Simulation summary

With DFT-r2SCAN, we obtain for ZnNa$_{2}$SiS$_{4}$ (space group I$\bar{4}$, no. 82) a calculated bandgap of 3.89 eV.
Calculations on OsZrB (space group I4$_{1}$/amd, no. 141) with DFT-r2SCAN yield a calculated bandgap of 0.00 eV.
With DFT-r2SCAN, we obtain for Rb4Ge9 (space group I4mm) a calculated bandgap of 1.36 eV.
With DFT-HSE06, we obtain for ordered In$_{0.25}$Ga$_{0.25}$Al$_{0.5}$N (space group Pmn2$_{1}$, no. 31) a calculated bandgap of 3.37 eV.
Calculations on zinc oxide with DFT-HSE06 yield a calculated bandgap of 2.53 eV. Experiment gives it a band gap of 3.2 eV (bulk).
With DFT-HSE06, we obtain for tungsten pentoxide (space group C2/c, no. 15) a calculated bandgap of 0.00 eV.
Calculations on Bi$_{2}$Ca$_{4}$O$_{9}$ (space group P6$_{3}$/m, no. 176) with DFT-r2SCAN yield a calculated bandgap of 2.22 eV.
With DFT-r2SCAN, we obtain for indium tellurate (space group P4$_{2}$/mnm, no. 136) a calculated bandgap of 1.36 eV.
With DFT-HSE06, we obtain for ordered ZnSn$_{0.5}$Ge$_{0.5}$N$_{2}$ (space group Pmn2$_{1}$, no. 31) a calculated bandgap of 1.94 eV.
Calculations on MnNaAs (space group P4/nmm, no. 129) with DFT-r2SCAN yield a calculated bandgap of 0.98 eV.
With DFT-r2SCAN, we obtain for AlNiY (space group P$\bar{6}$2m, no. 189) a calculated bandgap of 0.00 eV.
Calculations on gallium phosphide with G0W0 with spin-orbit coupling yield a calculated bandgap of 2.39 eV. Experiment gives it a band gap of 2.24 eV (300 K).